DFT results

DFT (PBEsol) run on CdInGaSiO6 (space group R3) finished: ΔEf = -1.91 eV atom⁻¹
r²SCAN+D4+SOC run on LaLu3S4TeSe (space group P1) finished: ΔEf = -2.22 eV atom⁻¹